crystal & case & functional & remark & result \\
\hline
neutral Fe atom interacting with a neutral I atom in vacuum & lowest state identified, atoms colliding head-on, vs. initial relative kinetic energy & scalar-relativistic MP2 & not checked against measurements & distance of closest approach (at 1 eV) 1.904 Å; distance of closest approach (at 3 eV) 1.787 Å; distance of closest approach (at 10 eV) 1.612 Å; distance of closest approach (at 30 eV) 1.390 Å; distance of closest approach (at 300 eV) 0.869 Å; distance of closest approach (at 1000 eV) 0.622 Å \\
neutral Na atom interacting with a neutral Hg atom in vacuum & lowest state identified, atoms colliding head-on, vs. initial relative kinetic energy & scalar-relativistic Hartree-Fock & not checked against measurements & distance of closest approach (at 1000 eV) 0.548 Å; distance of closest approach (at 3000 eV) 0.3766 Å \\
an isolated pair of neutral Zr and Os atoms & lowest electronic state found, head-on collision, by centre-of-mass energy & scalar-relativistic MP2 & not checked against measurements & distance of closest approach (at 300 eV) 0.941 Å \\
neutral Zn atom interacting with a neutral Te atom in vacuum & lowest state identified, atoms colliding head-on, vs. initial relative kinetic energy & scalar-relativistic PBE0 & not checked against measurements & distance of closest approach (at 1000 eV) 0.640 Å; distance of closest approach (at 3000 eV) 0.4588 Å \\
neutral Li atom interacting with a neutral Xe atom in vacuum & lowest state identified, atoms colliding head-on, vs. initial relative kinetic energy & scalar-relativistic PBE0 & not checked against measurements & distance of closest approach (at 1 eV) 2.147 Å; distance of closest approach (at 3 eV) 1.824 Å; distance of closest approach (at 10 eV) 1.472 Å; distance of closest approach (at 30 eV) 1.135 Å; distance of closest approach (at 100 eV) 0.794 Å; distance of closest approach (at 300 eV) 0.555 Å \\
an isolated pair of neutral Zn and Ru atoms & lowest electronic state found, head-on collision, by centre-of-mass energy & scalar-relativistic r2SCAN & not checked against measurements & distance of closest approach (at 1000 eV) 0.611 Å; distance of closest approach (at 3000 eV) 0.4385 Å \\
neutral Mn atom interacting with a neutral Co atom in vacuum & lowest state identified, atoms colliding head-on, vs. initial relative kinetic energy & scalar-relativistic r2SCAN & not checked against measurements & distance of closest approach (at 1000 eV) 0.515 Å; distance of closest approach (at 3000 eV) 0.3597 Å \\
an isolated pair of neutral Ge and Sb atoms & lowest electronic state found, head-on collision, by centre-of-mass energy & scalar-relativistic PBE0 & not checked against measurements & distance of closest approach (at 1 eV) 1.871 Å; distance of closest approach (at 3 eV) 1.789 Å; distance of closest approach (at 10 eV) 1.620 Å; distance of closest approach (at 30 eV) 1.398 Å; distance of closest approach (at 100 eV) 1.126 Å; distance of closest approach (at 300 eV) 0.895 Å \\
neutral Al atom interacting with a neutral Sn atom in vacuum & lowest state identified, atoms colliding head-on, vs. initial relative kinetic energy & scalar-relativistic r2SCAN & not checked against measurements; the basis may hold a barely bound electron too tightly & distance of closest approach (at 3000 eV) 0.3624 Å \\
neutral Se atom interacting with a neutral Re atom in vacuum & lowest state identified, atoms colliding head-on, vs. initial relative kinetic energy & scalar-relativistic CCSD(T) & not checked against measurements; lacks spin-orbit coupling, which matters here & distance of closest approach (at 1 eV) 1.828 Å; distance of closest approach (at 3 eV) 1.754 Å; distance of closest approach (at 10 eV) 1.606 Å; distance of closest approach (at 30 eV) 1.411 Å; distance of closest approach (at 100 eV) 1.155 Å; distance of closest approach (at 300 eV) 0.914 Å \\
neutral K atom interacting with a neutral Ru atom in vacuum & lowest state identified, atoms colliding head-on, vs. initial relative kinetic energy & scalar-relativistic LDA & not checked against measurements & distance of closest approach (at 1 eV) 1.755 Å; distance of closest approach (at 3 eV) 1.660 Å; distance of closest approach (at 10 eV) 1.490 Å; distance of closest approach (at 30 eV) 1.280 Å; distance of closest approach (at 100 eV) 1.020 Å; distance of closest approach (at 300 eV) 0.800 Å \\
neutral Na atom interacting with a neutral Ag atom in vacuum & lowest state identified, atoms colliding head-on, vs. initial relative kinetic energy & scalar-relativistic CCSD(T) & not checked against measurements & distance of closest approach (at 1000 eV) 0.502 Å; distance of closest approach (at 3000 eV) 0.3324 Å \\
an isolated pair of neutral Pd and Ba atoms & lowest electronic state found, head-on collision, by centre-of-mass energy & scalar-relativistic ωB97M-V & not checked against measurements & distance of closest approach (at 1 eV) 1.946 Å; distance of closest approach (at 3 eV) 1.852 Å; distance of closest approach (at 10 eV) 1.677 Å; distance of closest approach (at 30 eV) 1.468 Å; distance of closest approach (at 100 eV) 1.212 Å; distance of closest approach (at 300 eV) 0.981 Å \\
neutral Cd atom interacting with a neutral Hf atom in vacuum & lowest state identified, atoms colliding head-on, vs. initial relative kinetic energy & scalar-relativistic Hartree-Fock & not checked against measurements & distance of closest approach (at 300 eV) 0.965 Å; distance of closest approach (at 1000 eV) 0.727 Å; distance of closest approach (at 3000 eV) 0.535 Å \\
an isolated pair of neutral Ne and Se atoms & lowest electronic state found, head-on collision, by centre-of-mass energy & scalar-relativistic CCSD(T) & not checked against measurements & distance of closest approach (at 1 eV) 2.156 Å; distance of closest approach (at 3 eV) 1.747 Å; distance of closest approach (at 10 eV) 1.372 Å; distance of closest approach (at 30 eV) 1.115 Å; distance of closest approach (at 100 eV) 0.870 Å; distance of closest approach (at 300 eV) 0.660 Å \\
neutral B atom interacting with a neutral Ba atom in vacuum & lowest state identified, atoms colliding head-on, vs. initial relative kinetic energy & scalar-relativistic CCSD(T) & not checked against measurements & distance of closest approach (at 1000 eV) 0.4163 Å; distance of closest approach (at 3000 eV) 0.2608 Å \\
neutral He atom interacting with a neutral Cr atom in vacuum & lowest state identified, atoms colliding head-on, vs. initial relative kinetic energy & scalar-relativistic Hartree-Fock & not checked against measurements & distance of closest approach (at 1000 eV) 0.2161 Å; distance of closest approach (at 3000 eV) 0.1133 Å \\
neutral Al atom interacting with a neutral Xe atom in vacuum & lowest state identified, atoms colliding head-on, vs. initial relative kinetic energy & scalar-relativistic PBE0 & not checked against measurements & distance of closest approach (at 1 eV) 2.464 Å; distance of closest approach (at 3 eV) 2.138 Å; distance of closest approach (at 10 eV) 1.777 Å; distance of closest approach (at 30 eV) 1.450 Å; distance of closest approach (at 100 eV) 1.083 Å; distance of closest approach (at 300 eV) 0.803 Å \\
neutral C atom interacting with a neutral Nb atom in vacuum & lowest state identified, atoms colliding head-on, vs. initial relative kinetic energy & scalar-relativistic LDA & not checked against measurements & distance of closest approach (at 1000 eV) 0.398 Å; distance of closest approach (at 3000 eV) 0.2537 Å \\
an isolated pair of neutral Ge and Au atoms & lowest electronic state found, head-on collision, by centre-of-mass energy & scalar-relativistic LDA & not checked against measurements & distance of closest approach (at 1000 eV) 0.677 Å; distance of closest approach (at 3000 eV) 0.501 Å \\
neutral Be atom interacting with a neutral Hf atom in vacuum & lowest state identified, atoms colliding head-on, vs. initial relative kinetic energy & scalar-relativistic LDA & not checked against measurements; lacks spin-orbit coupling, which matters here & distance of closest approach (at 1 eV) 1.740 Å; distance of closest approach (at 3 eV) 1.528 Å; distance of closest approach (at 10 eV) 1.258 Å; distance of closest approach (at 30 eV) 1.028 Å; distance of closest approach (at 100 eV) 0.785 Å \\
neutral Ne atom interacting with a neutral Bi atom in vacuum & lowest state identified, atoms colliding head-on, vs. initial relative kinetic energy & scalar-relativistic ωB97M-V & not checked against measurements & distance of closest approach (at 300 eV) 0.776 Å; distance of closest approach (at 1000 eV) 0.543 Å; distance of closest approach (at 3000 eV) 0.3709 Å \\
an isolated pair of neutral Al and Nb atoms & lowest electronic state found, head-on collision, by centre-of-mass energy & scalar-relativistic Hartree-Fock & not checked against measurements & distance of closest approach (at 1 eV) 2.079 Å; distance of closest approach (at 3 eV) 1.902 Å; distance of closest approach (at 10 eV) 1.619 Å; distance of closest approach (at 30 eV) 1.318 Å; distance of closest approach (at 100 eV) 1.021 Å; distance of closest approach (at 300 eV) 0.743 Å \\
an isolated pair of neutral Mo and Lu atoms & lowest electronic state found, head-on collision, by centre-of-mass energy & scalar-relativistic CCSD(T) & not checked against measurements & distance of closest approach (at 10 eV) 1.597 Å; distance of closest approach (at 30 eV) 1.395 Å; distance of closest approach (at 100 eV) 1.148 Å; distance of closest approach (at 300 eV) 0.928 Å; distance of closest approach (at 1000 eV) 0.699 Å; distance of closest approach (at 3000 eV) 0.518 Å \\
neutral Ne atom interacting with a neutral Ga atom in vacuum & lowest state identified, atoms colliding head-on, vs. initial relative kinetic energy & scalar-relativistic MP2 & not checked against measurements; less sure, as one determinant describes the pair poorly & distance of closest approach (at 300 eV) 0.634 Å \\
neutral F atom interacting with a neutral Ir atom in vacuum & lowest state identified, atoms colliding head-on, vs. initial relative kinetic energy & scalar-relativistic ωB97M-V & not checked against measurements & distance of closest approach (at 1000 eV) 0.504 Å; distance of closest approach (at 3000 eV) 0.3433 Å \\
an isolated pair of neutral Re and Bi atoms & lowest electronic state found, head-on collision, by centre-of-mass energy & scalar-relativistic LDA & not checked against measurements; lacks spin-orbit coupling, which matters here & distance of closest approach (at 1 eV) 1.980 Å; distance of closest approach (at 3 eV) 1.916 Å; distance of closest approach (at 10 eV) 1.777 Å; distance of closest approach (at 30 eV) 1.575 Å; distance of closest approach (at 100 eV) 1.295 Å \\
neutral Cu atom interacting with a neutral Cs atom in vacuum & lowest state identified, atoms colliding head-on, vs. initial relative kinetic energy & scalar-relativistic LDA & not checked against measurements & distance of closest approach (at 1 eV) 1.924 Å; distance of closest approach (at 3 eV) 1.806 Å; distance of closest approach (at 10 eV) 1.599 Å; distance of closest approach (at 30 eV) 1.366 Å; distance of closest approach (at 100 eV) 1.098 Å; distance of closest approach (at 300 eV) 0.874 Å \\
an isolated pair of neutral Zn and Re atoms & lowest electronic state found, head-on collision, by centre-of-mass energy & scalar-relativistic PBE0 & not checked against measurements; lacks spin-orbit coupling, which matters here & distance of closest approach (at 1 eV) 2.169 Å; distance of closest approach (at 3 eV) 1.936 Å; distance of closest approach (at 10 eV) 1.651 Å; distance of closest approach (at 30 eV) 1.387 Å; distance of closest approach (at 100 eV) 1.107 Å \\
an isolated pair of neutral He and Al atoms & lowest electronic state found, head-on collision, by centre-of-mass energy & scalar-relativistic r2SCAN & not checked against measurements & distance of closest approach (at 1 eV) 1.693 Å; distance of closest approach (at 3 eV) 1.312 Å; distance of closest approach (at 10 eV) 1.004 Å; distance of closest approach (at 30 eV) 0.764 Å; distance of closest approach (at 100 eV) 0.515 Å; distance of closest approach (at 300 eV) 0.3009 Å \\
neutral Xe atom interacting with a neutral Os atom in vacuum & lowest state identified, atoms colliding head-on, vs. initial relative kinetic energy & scalar-relativistic Hartree-Fock & not checked against measurements & distance of closest approach (at 300 eV) 1.028 Å; distance of closest approach (at 1000 eV) 0.766 Å; distance of closest approach (at 3000 eV) 0.563 Å \\
neutral Ta atom interacting with a neutral Pt atom in vacuum & lowest state identified, atoms colliding head-on, vs. initial relative kinetic energy & scalar-relativistic LDA & not checked against measurements & distance of closest approach (at 300 eV) 0.990 Å; distance of closest approach (at 1000 eV) 0.765 Å; distance of closest approach (at 3000 eV) 0.581 Å \\